Cu4ClI3 [#8], at 0.5 gigapascals by GFN1-xTB (tight binding) -> direction-averaged hole mass mh (harmonic mean) 1.133 m_0
GeSe, atomically thin sheet by DFT-PBE -> direction-averaged hole mass mh (harmonic mean) 0.117 m_0
Na3SbO4 [#218], (111) in-plane biaxial strain of -2% by DFT (r2SCAN) -> direction-averaged hole mass mh (harmonic mean) 2.920 m_0
Mg4SnSiO8 [#216] by DFT-PBEsol (remark: doubtful) -> direction-averaged hole mass mh (harmonic mean) 3.323 m_0